Simulation summary

Sn3Mg2Y3 (P63/mcm) was studied in r²SCAN, where its largest atomic moment equals 0.09 μB, its magnetisation equals 0.05 T and its size of the spin polarisation at Fermi level equals 1 %. Within r²SCAN, FeMn3K2As4 (P42/mcm) is found to have a largest atomic moment of 3.97 μB, a magnetisation of 0.00 T and a size of the spin polarisation at Fermi level of 11 %.